Computed values

compound  space group  theory  remark  result
VNbO4  Pmmm  PBE  -  lattice parameter along the a axis 2.976 angstrom; b-axis length 6.690 angstrom; lattice parameter c 6.731 angstrom; crystallographic density Dx 5.151 g/cm^3; average nearest-neighbor distance 1.993 angstrom; d_min(O–first shell) 1.988 angstrom
C7Si6Zr  I-4m2  PET-OMat-S (machine-learned potential)  -  heat of formation -0.16 eV/atom
ReFeCoNi  Pmmm  PBE  not the ground state  DOS near EF (about ±0.2 eV) 1.310 states/eV per atom; avg. Fermi velocity vF 2.309 10⁵ m/s; spin polarization around the Fermi energy 4.90 %; largest on-site spin moment 0.549 μB
CdZnSc4O8  F-43m  PBE  doubtful: it includes the strain energy of another functional's geometry  heat of formation -2.86 eV/atom